Calculated properties

Within HSE06, Ga₂CuTe₄(101) surface in I-42m (15.5 Å thick layer) is found to have a DOS near E_F (about ±0.2 eV) of 0.461 states/eV per atom.
Within SevenNet-0 (machine-learned potential), Mg₆Se₄TeS in Cm is found to have an E_form of -1.21 eV/atom.
Within HSE06, GaZnScCa(110) surface in F-43m (12.2 Å thick layer) is found to have a DOS near E_F (about ±0.2 eV) of 0.398 states/eV per atom.
PdRhFe(100) surface in P4/nmm (5.4 Å thick layer) was studied in LDA (remark: doubtful: the cells may differ in a second way, such as a distortion that only some of them made, so their differences needn't come from the stated change), where its electron work function equals 4.73 eV.
Within r2SCAN, a neutral Co-on-Ir antisite (next to 8 Co and 4 Ir) in Ir3Co5 in I4/mmm (32-atom cell) is found to have a mean radial shift ⟨Δr⟩ of the defect's first neighbours (negative if inward) of -0.033 Å and a largest atomic shift in the host crystal of 0.044 Å.
The (110) surface of Hf3Zn2 in P4/mmm (9.1 Å film) was studied in PBEsol, where its electron work function equals 4.30 eV.
Within PBEsol, the point defect V_Ti⁰ in TaTi₃N in Pm-3m (40-atom supercell, referenced to the pure elements) is found to have an E_f of 4.33 eV.
Within OFR2, Cu2Al3 in P-3m1 is found to have a DOS near E_F (about ±0.4 eV) of 0.252 states/eV per atom.
Co₄RuZr₅ in P4/mmm was studied in r²SCAN+rVV10, where its net spin moment equals 0.40 μB per atom.
Bi₄InBa in F-43m was studied in PBEsol (remark: doubtful), where its DOS near E_F (about ±0.4 eV) equals 0.552 states/eV per atom.
NbZrO₄(110) surface in I4₁md (9.6 Å thick layer) was studied in HSE06, where its electron affinity equals 3.42 eV.
HfZrTiN3 in P-6m2 was studied in LDA, where its DOS near E_F (about ±0.4 eV) equals 0.290 states/eV per atom.
Within HSE06, the point defect Cu_Au in AuPd₄Ba₂Ge₃ in P-4m2 (1 out of 4) is found to have a DOS near E_F (about ±0.4 eV) of 0.420 states/eV per atom.
Within HSE12s, the point defect Niᵢ⁰ in NiNbBaAs₂ in I-4m2 (simulation box of 25 atoms) is found to have a DOS near E_F (about ±0.4 eV) of 0.263 states/eV per atom.
Na₂SrSeS in C2/m was studied in SevenNet-0 (machine-learned potential), where its E_form equals -1.47 eV/atom.
Within PBEsol, the point defect V_Rh⁰ in SnRhZrLi in F-43m (32-atom supercell, referenced to the pure elements) is found to have an E_f of 3.73 eV.